Computed values

HSE06+D3 gives BiS2 (C2/m) a mean Bi–neighbor distance (5 nearest neighbors) of 2.778 Å.

DFT-PBEsol gives Bi$_3$SbO$_6$ (Pc) a mean Bi–neighbor distance (5 nearest neighbors) of 2.329 Å and a mean Sb–neighbor distance (5 nearest neighbors) of 2.217 Å.

DFT-PBEsol gives BiSbO$_3$ (P2$_1$) a mean Bi–neighbor distance (5 nearest neighbors) of 2.347 Å and a mean Sb–neighbor distance (5 nearest neighbors) of 2.251 Å.